{"formula": "Ba4SiGeTe4Se4", "sg": "Pm", "xc": "MACE-MPA-0 (machine-learned potential)", "formation energy [eV per atom]": -1.21}
{"formula": "Sn3SSe5", "sg": "R3", "xc": "HSE06+D3(BJ)", "formation energy [eV per atom]": -0.47}
{"formula": "La2AgAl7", "sg": "P-4m2", "xc": "HSE06", "remark": "doubtful: it includes the strain energy of another functional's geometry", "formation energy [eV per atom]": -0.46}
{"formula": "SiN2", "sg": "Pa-3", "xc": "r2SCAN", "formation energy [eV per atom]": -0.63}
{"formula": "beta-Mg2SiO4", "xc": "r²SCAN+D3(BJ)", "formation energy [eV per atom]": -3.09, "experimental value": "formation enthalpy -2142 kJ/mol (β, 298 K)"}
{"formula": "CdSb2", "sg": "Pna21", "xc": "rSCAN", "formation energy [eV per atom]": -0.07}
{"formula": "Sc2TiGaC", "sg": "P4/mmm", "xc": "BEEF-vdW", "formation energy [eV per atom]": -0.64}
{"formula": "TiSn2S6", "sg": "C2/m", "xc": "LDA", "remark": "doubtful: it includes the strain energy of another functional's geometry", "formation energy [eV per atom]": -0.76}
{"formula": "Sc2TiSnN", "sg": "P4/mmm", "xc": "LDA", "remark": "doubtful: it includes the strain energy of another functional's geometry", "formation energy [eV per atom]": -1.39}
{"formula": "BaCu2GaS4", "sg": "I-42m", "xc": "optB86b-vdW", "remark": "doubtful: it includes the strain energy of another functional's geometry", "formation energy [eV per atom]": -0.97}
{"formula": "La2ZnGa", "sg": "P4/mmm", "xc": "HSE06", "remark": "doubtful: it includes the strain energy of another functional's geometry", "formation energy [eV per atom]": -0.49}
{"formula": "Cd2Hg4Se5S", "sg": "Cm", "xc": "PBEsol", "formation energy [eV per atom]": -0.33}